MnNi₇ in Fm-3m, No. 225, double counting: fixed, kelvin: 600
functional: r2SCAN+DMFT at 600 K with a fixed double counting
magnetic ions' share of the states at the poorer edge of the gap by DMFT, taken as 0 if there is no gap or a wide band sets it: 0.00 %

Fe₆CoSi in R-3m, No. 166, double counting: fixed, kelvin: 600
functional: r2SCAN+DMFT at 600 K with a fixed double counting
magnetic ions' share of the states at the poorer edge of the gap by DMFT, taken as 0 if there is no gap or a wide band sets it: 0.00 %

Fe₆Ga₂B in P-62m, No. 189, double counting: fixed, kelvin: 600
functional: r2SCAN+DMFT at 600 K with a fixed double counting
magnetic ions' share of the states at the poorer edge of the gap by DMFT, taken as 0 if there is no gap or a wide band sets it: 0.00 %

MnCo10B3 in Fm-3m, double counting: fixed, kelvin: 600
functional: r2SCAN+DMFT at 600 K with a fixed double counting
magnetic ions' share of the states at the poorer edge of the gap by DMFT, taken as 0 if there is no gap or a wide band sets it: 0.00 %

Ca₄Ru₆O₁₉ in I23, No. 197, j: 0.89, double counting: following, kelvin: 600
functional: r2SCAN+DMFT at 600 K with J = 0.89 eV
magnetic ions' share of the states at the poorer edge of the gap by DMFT, taken as 0 if there is no gap or a wide band sets it: 46 %

VFe₁₄Al in Cmmm, No. 65, double counting: fixed, kelvin: 600
functional: r2SCAN+DMFT at 600 K with a fixed double counting
magnetic ions' share of the states at the poorer edge of the gap by DMFT, taken as 0 if there is no gap or a wide band sets it: 0.00 %

Fe₂Co₃ in I4/mmm, No. 139, double counting: fixed, kelvin: 600
functional: r2SCAN+DMFT at 600 K with a fixed double counting
magnetic ions' share of the states at the poorer edge of the gap by DMFT, taken as 0 if there is no gap or a wide band sets it: 0.00 %

YMoO₃ in Pnma, No. 62, double counting: following, kelvin: 600
functional: r2SCAN+DMFT at 600 K
magnetic ions' share of the states at the poorer edge of the gap by DMFT, taken as 0 if there is no gap or a wide band sets it: 77 %

V₂MnSi₆ in C222, No. 21, j: 0.95, double counting: fixed, kelvin: 600
functional: r2SCAN+DMFT at 600 K with J = 0.95 eV and a fixed double counting
magnetic ions' share of the states at the poorer edge of the gap by DMFT, taken as 0 if there is no gap or a wide band sets it: 0.00 %

Ca₂MnF₆ in I4/mmm, No. 139, double counting: following, kelvin: 600
functional: r2SCAN+DMFT at 600 K
magnetic ions' share of the states at the poorer edge of the gap by DMFT, taken as 0 if there is no gap or a wide band sets it: 90 %

Ca₅Ir₃O₁₂ in P-62m, No. 189, double counting: following, kelvin: 600
functional: r2SCAN+DMFT at 600 K
magnetic ions' share of the states at the poorer edge of the gap by DMFT, taken as 0 if there is no gap or a wide band sets it: 0.00 %